G0W0 with spin-orbit coupling gives BiAs2Te3I3 in P31m a calculated electronic band gap of 1.23 eV.
r²SCAN predicts that rhombohedral Ti8Co16Ga3Ge4C2 in R-3m has a ρ of 7.85 g/cm3, a signed distance to the hull of all other phases (positive above) of 123 meV atom⁻¹, a cohesive energy of the solid of 4.99 eV per atom and a density of states at the Fermi level of 0.26 per eV per atom.
r²SCAN predicts that orthorhombic La3Ru in Pnma has a ρ of 6.90 g/cm3, a cohesive energy of the solid of 4.77 eV per atom and a density of states at the Fermi level of 1.04 per eV per atom.
HSE predicts that KAg2SbS4 in I-42m has an Eg (HSE06) of 1.27 eV.